Calculated properties

α-cristobalite SiO2(101) with 4.9 single silanols per nm², C atom (in C4H9O2Sb; bonded to 2 H, O and C) of the adsorbed product of the step O-Sb(OEt)2* + H → O-Sb(OEt)(OCHMe)* + H2 (earlier: Sb(OEt)3 binds at O-H and loses OEt as EtOH), coverage 0.61 per nm² by PBEsol ΔSCF on r2SCAN+rVV10 geometries (remark: its lab check passed, but had no case like this; the product may have lower forms; less sure, as electrons probably drifted into a level that the hole pulls down) → binding energy E<sub>b</sub> of the carbon 1s level with respect to the vacuum level of the surface without adsorbates (calibrated to one measured line) 292.08 eV
baddeleyite-type hafnium oxide, F on the O site paired with In on the Hf site (F<sub>O</sub>–In<sub>Hf</sub>), charge +1, spin 1/2, on the O site with 3 Hf at a mean 2.08 Å, about C1 symmetry, nucleus: F with 2 Hf at 2.13 to 2.15 Å and 1 In at 2.38 Å, part of the defect, 2.8 Å from the atom with the most spin by r2SCAN on HSE06 geometries (remark: in a test radical the isotropic part was over 25% off the all-electron value) → a<sub>iso</sub>(¹⁹F) -2.97 MHz, anisotropic hf coupling A<sub>aniso</sub> of ¹⁹F (A∥ = A<sub>iso</sub> + 2A_aniso) 4.51 MHz